DFT results

1. interstitial Fe atom in organosilicate glass (SiCOH) with a single methyl group per Si, defect charge 0, energetically preferred site of each cell, arithmetic mean over cells: r2SCAN+rVV10 on r2SCAN geometries (remark: not checked against measurements; the glass is a bond-switching model) solution energy referenced to bulk Fe 3.29 eV, dissolution energy with respect to a free Fe atom -1.60 eV
2. cubic WN (Pm$\bar{3}$m, No. 221), Ir interstitial: optB86b-vdW on r2SCAN geometries (remark: not checked against measurements; it pushes an atom of W off its site) solution energy of Ir relative to bulk Ir 2.71 eV
3. hexagonal Ti$_3$SiC$_2$ (P6$_3$/mmc, No. 194), substitutional Ga impurity at the C site: PBEsol on r2SCAN geometries (remark: not checked against measurements) defect formation energy of dissolved Ga, carbon chemical potential from diamond, Ga from its bulk 4.42 eV
4. extra Be atom in organosilicate glass (SiCOH) with CH$_2$ as a quarter of its bridges, charge state q = +1, electron chemical potential at midgap, average over the cells' most stable sites: DD-PBE0 on r2SCAN geometries (remark: not checked against measurements; the glass is a bond-switching model) dissolution energy with respect to a free Be atom -1.86 eV
5. Ta5N6 (P63/mcm), interstitial Bi: r2SCAN (remark: not checked against measurements; the ideal crystal is unstable in this method; it pushes an atom of Ta off its site) solution energy of Bi relative to bulk Bi 8.07 eV
6. interstitial Sn atom in Si-rich hydrogenated amorphous silicon nitride (a-SiN:H) containing 13 at.% H, charge state q = +2, electron chemical potential at midgap, average over the cells' most stable sites: r2SCAN (remark: not checked against measurements; the glass is a bond-switching model) solution energy referenced to bulk Sn 3.16 eV, dissolution energy with respect to a free Sn atom 0.03 eV
7. an extra Rh atom in amorphous MgSiO3, charge +1, Fermi level at mid-gap, mean over cells' lowest sites: HSE06 on r2SCAN geometries (remark: not checked against measurements; a learned potential made the glass; the glass settled further in some cells) dissolution energy with respect to a free Rh atom -2.53 eV
8. NbN (P-6m2), Hf on Nb's site, rich limits set by the pure elements or spontaneous vacancies, ignoring other compounds: r2SCAN (remark: not checked against measurements) defect formation energy of dissolved Hf, Nb-rich chemical potentials, bulk Hf reference -0.35 eV, defect formation energy of dissolved Hf, N-rich chemical potentials, bulk Hf reference -3.00 eV